r²SCAN+rVV10 run on α-cristobalite SiO2(101) with 4.9 single silanols per nm², C atom (in C7H9MgO3; bonded to H and 2 C; C-C 1.37 to 1.44 Å) of the adsorbed product of the step O-Mg(EtCp)* + O3 → O-Mg(EtCpO3)* (earlier: Mg(EtCp)2 binds at O-H and loses EtCp as EtCpH), coverage 0.61 per nm² (remark: the product may have lower forms) finished: C-H bond distance = 1.09 Å, height along the surface normal, measured from the adsorbate-free slab's topmost heavy atom = 2.4 Å
r²SCAN+rVV10 run on hydroxylated m-HfO₂(1̄11) with 2.3 terminal OH, 2.3 bridging OH and 2.3 H₂O per nm², C atom (in C9H21O3Ti; bonded to 3 H and C; one of 6 alike) of the adsorbed product of the step O-H* + Ti(OiPr)4 → O-Ti(OiPr)3* + iPrOH, coverage 0.76 × 10¹⁴ cm⁻² (remark: the product may have lower forms) finished: C-H bond distance = 1.09 Å, r(C-C) = 1.52 Å, height along the surface normal, measured from the adsorbate-free slab's topmost heavy atom = 3.2 Å
r²SCAN+rVV10 run on hydroxylated α-Al₂O₃(0001) surface with 15.3 bridging OH groups per nm², C atom (in a molecule with no bond to the surface; bonded to 3 H and Si; one of 2 alike) of intact adsorbed SiMe2(NMe2)2, coverage 0.73 × 10¹⁴ cm⁻² finished: C-H bond distance = 1.09 Å, C-Si bond distance = 1.86 Å, height along the surface normal, measured from the adsorbate-free slab's topmost heavy atom = 3.3 Å